DFT results

WN2 (#227), (001) biaxial strain, ε = +1.2%
functional: HSE
calculated lowest direct bandgap: 1.286 eV

HfRePtSe6 (#156)
functional: r2SCAN+rVV10
V/N: 23.0 Å³/atom

Cd3SSeTe (#44), using the Hg3SSeTe cell parameters
functional: GGA-PBEsol
softest optical mode frequency at q = 0 (negative if unstable): 36.52 1/cm

CrNbHfN3 (#44)
functional: GGA-PBEsol
mean density of states in a window of roughly ±0.4 eV centred on E_F: 0.465 states/eV per atom
degree of spin polarisation around E_F: 9.14 %
highest zone-center phonon frequency of the computed cell: 652.8 1/cm
largest on-site spin moment: 2.007 Bohr magnetons